Task: estimate the DFT-r2SCAN result for Ag3In2CoO6 [C2/m].
Answer: ⟨dNN⟩ (Ag site, 6-fold coordination) 2.758 Å

Q: What does DFT-PBEsol give for In3AgSn [Cm]?
A: The ⟨dNN⟩ (Ag site, 6-fold coordination) is 2.916 Å.

Task: estimate the DFT-PBEsol result for NiAgSe2S2 [P2/m].
Answer: ⟨dNN⟩ (Ag site, 6-fold coordination) 2.638 Å

Q: What does DFT-PBEsol give for Ag2GaAlO4 [C2/m]?
A: The ⟨dNN⟩ (Ag site, 6-fold coordination) is 2.592 Å.

Task: estimate the PBE+D3(BJ) result for AgGaCl4 [C2/m].
Answer: ⟨dNN⟩ (Ag site, 6-fold coordination) 2.740 Å